Calculated properties

Formula & Symmetry & Case & Theory & Remark & Calculated band gap [eV] \\
\hline
BaMn₂NP & Cmcm & at p = 10 GPa & hybrid DFT (HSE06) & not the ground state & 0.0 \\